First-principles data

We ran PET-OMAD-S (machine-learned potential) on the (001) surface of MgTa2O6 (P42/mnm) (18.4 Å film) and found that its surface energy is 2.2 J/m2.

We ran DFT-PBE on Pb3SSeTe(100) surface (I4mm) (film thickness 8.7 Å) (remark: doubtful: it includes the strain energy of another functional's geometry) and found that its surface energy is 0.1 J/m2.

We ran PET-OMAD-S (machine-learned potential) on BiSb(11-20) surface (R3m) (film thickness 8.9 Å) and found that its surface energy is 0.4 J/m2.

We ran PET-MAD-S 1.6 (machine-learned potential) on a neutral W vacancy in NbWMo (P3m1) (27-atom cell, from the pure elements) and found that its defect formation energy is 3.2 eV.